Simulation summary

crystal  system  theory  remark  ¹⁷O QCC (C_Q) [MHz]
a-InGaZnO₄ (cooling rate 270 K/ps)  O atom (bonded to 1 Ga and 2 Zn; 2.70 Å from the defect) at an O vacancy (charge +2; the missing O was bonded to 1 In, 1 Ga and 1 Zn; nearest metals Zn at 2.0 Å, In at 2.3 Å, Ga at 2.5 Å, Zn at 3.1 Å and In at 3.3 Å)  HSE06 on r2SCAN geometries  such values missed their lab check; a learned potential made the glass  5.85